Computed values

crystal & symmetry & case & theory & remark & result \\
\hline
bismuth oxysulfide (Bi$_{2}$O$_{2}$S) & I4/mmm & (100) slab, d$_{slab}$ = 7.6 Å & HSE06@PBE & - & ionisation energy 5.49 eV \\
nickel(II) bromide (NiBr$_{2}$) & R$\bar{3}$m & 2D form, 2L & r²SCAN+rVV10 & - & highest spin moment of any atom 1.537 Bohr magnetons \\
YPtCd & I4mm & (110) surface, 10.3 Å film & PET-OMat-S (machine-learned potential) & - & surface formation energy 0.80 J/m^2 \\
ordered Ge$_{0.5}$Si$_{0.5}$O$_{2}$ & P2$_{1}$ & - & DFT-PBE & - & atomic volume 14.4 Å3/atom \\
MnCoS$_{2}$ & P$\bar{3}$m1 & (10$\bar{1}$0) slab, d$_{slab}$ = 8.5 Å & DFT-PBEsol & - & E$_{vac}$ − E$_{F}$ 5.12 eV \\
Hf$_{2}$GaSb$_{3}$ & P$\bar{4}$m2 & - & SCAN & - & density of states within about 0.4 eV of the Fermi energy 0.368 states/eV per atom \\
HfZrSi$_{2}$O$_{8}$ & I$\bar{4}$m2 & - & PBE0 & - & theoretical max. energy gap near E$_{F}$ 7.212 eV; theoretical energy gap between occupied and unoccupied states 7.212 eV \\
Ni$_{6}$SiSe$_{2}$ & I4mm & (100) slab, d$_{slab}$ = 7.1 Å & DFT-PBE & doubtful: it includes the strain energy of another functional's geometry & surface formation energy 1.27 J/m^2 \\